{"formula": "amorphous InGaZnO₄ quenched at 3 K/ps", "case": "In atom (bonded to 6 O at 2.08 to 2.41 Å), pristine structure from quench run 5", "xc": "r2SCAN with semicore states", "remark": "such values missed their lab check, which had only other elements; a learned potential made the glass", "¹¹⁵In NMR quadrupolar coupling parameter C_Q [MHz]": 251}
{"formula": "In₂O₃ in the amorphous state", "case": "In atom (bonded to 6 O; 3.66 Å from the defect) at an O vacancy (charge 0; the missing O was bonded to 3 In; nearest metals In at 1.9 Å, In at 2.4 Å, In at 3.1 Å, In at 3.7 Å and In at 3.8 Å)", "xc": "LAK on r2SCAN geometries", "remark": "such values missed their lab check, which had only other elements; a learned potential made the glass; the structure isn't a minimum in HSE06; it may ionize in a larger cell; includes a lasting rearrangement of the glass", "¹¹⁵In NMR quadrupolar coupling parameter C_Q [MHz]": -150}